r²SCAN+rVV10 with HSE06 band edges gives a V<sub>Ag</sub> center in AgMgGaSe<sub>3</sub> [Cm] (remark: further charges may be stable) a (0/1-) level relative to the valence band maximum of 0.21 eV and a (0/1-) level's depth below the conduction band minimum of 1.08 eV.
r2SCAN meta-GGA predicts that a (110) slab of CrP<sub>4</sub> [C2/c] (half a plane of P termination above P) has an outward relaxation of surface P atoms relative to the slab center of -0.56 Å.